{"formula": "Ga2NAs", "sg": "R3m", "xc": "MACE-MPA-0 (machine-learned potential)", "volume [Å³ per atom]": 17.3}